{"formula": "interstitial H in non-crystalline Sn-Zn oxide of metal ratio Sn:Zn = 2:1", "case": "EF at the CBM, referenced to ½H2", "xc": "HSE", "remark": "a learned potential made the glass; not checked against measurements; some of its traps are shallow in r2SCAN, and may ionise in a larger cell", "standard deviation over sites of the formation energy (charge -1) [eV]": 0.59}
{"formula": "V_O defect in amorphous SnO2", "case": "EF at the CBM, referenced to ½O2", "xc": "DD-PBE0", "remark": "a learned potential made the glass; not checked against measurements", "standard deviation over sites of the formation energy (charge +2) [eV]": 0.57}
{"formula": "interstitial H in amorphous In-Hf oxide (In:Hf = 5:1)", "case": "Fermi level at the conduction band minimum, against ½H2", "xc": "r²SCAN", "remark": "a learned potential made the glass; not checked against measurements", "standard deviation over sites of the formation energy (charge +1) [eV]": 0.15, "standard deviation over sites of the formation energy (charge -1, counting only the hydride at -1) [eV]": 0.33}
{"formula": "H at an interstitial site in amorphous In-Al-Zn oxide (In:Al:Zn = 3:1:2 at. ratio)", "case": "EF at the CBM, referenced to ½H2", "xc": "HISS", "remark": "a learned potential made the glass; not checked against measurements", "standard deviation over sites of the formation energy (charge +1) [eV]": 0.32, "standard deviation over sites of the formation energy (charge -1, counting only the hydride at -1) [eV]": 0.29}
{"formula": "interstitial H in non-crystalline In-La oxide of metal ratio In:La = 5:1", "case": "EF at the CBM, referenced to ½H2", "xc": "DD-PBE0", "remark": "a learned potential made the glass; not checked against measurements; some of its traps are shallow in r2SCAN, and may ionise in a larger cell", "standard deviation over sites of the formation energy (charge -1) [eV]": 0.40}
{"formula": "interstitial Cl in amorphous In-Ga-Zn oxide (In:Ga:Zn = 4:1:1)", "case": "Fermi level at the conduction band minimum, against ½Cl2", "xc": "DD-PBE0", "remark": "a learned potential made the glass; not checked against measurements", "standard deviation over sites of the formation energy (charge -1) [eV]": 0.31}
{"formula": "Cl_O defect in a-In-Ga-Zn-O with a cation ratio of In:Ga:Zn = 2:3:1", "case": "EF − E_CBM = 0, vs. ½Cl2 and ½O2", "xc": "DD-PBE0", "remark": "a learned potential made the glass; not checked against measurements", "standard deviation over sites of the formation energy (charge +1) [eV]": 0.35}
{"formula": "F on O's site in amorphous In-Ga-Zn oxide (In:Ga:Zn = 1:3:2)", "case": "Fermi level at the conduction band minimum, against ½F2 and ½O2", "xc": "HISS", "remark": "a learned potential made the glass; not checked against measurements", "standard deviation over sites of the formation energy (charge +1) [eV]": 0.39}
{"formula": "interstitial Cl in amorphous In-Zn oxide (In:Zn = 2:1)", "case": "Fermi level at the conduction band minimum, against ½Cl2", "xc": "DD-PBE0", "remark": "a learned potential made the glass; not checked against measurements", "standard deviation over sites of the formation energy (charge -1) [eV]": 0.26}
{"formula": "oxygen vacancy (V_O) in amorphous indium tantalum oxide with In:Ta = 5:1", "case": "EF at the CBM, referenced to ½O2", "xc": "r²SCAN", "remark": "a learned potential made the glass; not checked against measurements; single trapped electrons weren't searched, and may be lower in hybrids; some of its traps are shallow in r2SCAN, and may ionise in a larger cell; at some sites another trap is over 1 eV lower", "standard deviation over sites of the formation energy (charge 0) [eV]": 0.62}
{"formula": "an O vacancy holding one H in amorphous In-Sc oxide (In:Sc = 5:1)", "case": "Fermi level at the conduction band minimum, against ½O2 and ½H2", "xc": "DD-PBE0", "remark": "a learned potential made the glass; not checked against measurements; some of its traps are shallow in r2SCAN, and may ionise in a larger cell; at some sites another trap is over 1 eV lower", "standard deviation over sites of the formation energy (charge -1) [eV]": 0.56}
{"formula": "oxygen vacancy (V_O) in amorphous indium gallium magnesium oxide with In:Ga:Mg = 1:1:1", "case": "EF at the CBM, referenced to ½O2", "xc": "r²SCAN", "remark": "a learned potential made the glass; not checked against measurements; at some sites another trap is over 1 eV lower", "standard deviation over sites of the formation energy (charge 0) [eV]": 0.46}
{"formula": "interstitial H in non-crystalline Ga-Sn oxide of metal ratio Ga:Sn = 1:1", "case": "EF at the CBM, referenced to ½H2", "xc": "HSE06 (relaxed in HSE06)", "remark": "a learned potential made the glass; not checked against measurements; some of its traps are shallow in r2SCAN, and may ionise in a larger cell", "standard deviation over sites of the formation energy (charge -1) [eV]": 0.40}
{"formula": "H at an O vacancy site in amorphous Sn Zn oxide with Sn and Zn in the atomic ratio 1:1", "case": "EF − E_CBM = 0, vs. ½O2 and ½H2", "xc": "HISS", "remark": "a learned potential made the glass; not checked against measurements", "standard deviation over sites of the formation energy (charge +1) [eV]": 0.58}
{"formula": "O at an interstitial site in amorphous In-Ga-Zn oxide (In:Ga:Zn = 3:2:1 at. ratio)", "case": "EF at the CBM, referenced to ½O2", "xc": "DD-PBE0", "remark": "a learned potential made the glass; not checked against measurements, and a related check on crystals missed", "standard deviation over sites of the formation energy (charge -2) [eV]": 0.27}
{"formula": "amorphous gallium zinc oxide (2:1 Ga:Zn) with one O replaced by N", "case": "EF − E_CBM = 0, vs. ½N2 and ½O2", "xc": "HISS", "remark": "a learned potential made the glass; not checked against measurements, and a related check on crystals missed; a single hole may be bound too weakly", "standard deviation over sites of the formation energy (charge 0) [eV]": 0.21}
{"formula": "interstitial H in non-crystalline In-Mg oxide of metal ratio In:Mg = 5:1", "case": "EF at the CBM, referenced to ½H2", "xc": "HISS", "remark": "a learned potential made the glass; not checked against measurements; some of its traps are shallow in r2SCAN, and may ionise in a larger cell", "standard deviation over sites of the formation energy (charge -1) [eV]": 0.38}
{"formula": "amorphous gallium zinc oxide (1:1 Ga:Zn) with one O replaced by F", "case": "EF − E_CBM = 0, vs. ½F2 and ½O2", "xc": "HSE06 (relaxed in HSE06)", "remark": "a learned potential made the glass; not checked against measurements", "standard deviation over sites of the formation energy (charge +1) [eV]": 0.32}